DFT results

r2SCAN predicts that InAl5P2As4 [P3m1] (at 0.5 GPa) has a volume of 23 Å³/atom.
r2SCAN gives La3In3ZrTe8 [R-3m] (cell parameters taken from Y3In3ZrTe8) an elastic constant C33 of 53.05 GPa, an elastic constant C44 of 28.95 GPa, a Poisson's ratio (Hill average) of 0.212, a longitudinal speed of sound in a polycrystal of 3.152 km/s, a transverse speed of sound in a polycrystal of 1.905 km/s and an elastic Debye temperature of 191.8 K.
LDA predicts that CsRbNaAs [P63mc] (P = 1 GPa) (remark: doubtful: the gap is so narrow that the bands may be inverted) has a mean electron mass of 0.11 m_e.
MACE-MPA-0 (machine-learned potential) gives CrFe2Rh [I-4m2] an energy of formation of 0.0 eV/atom.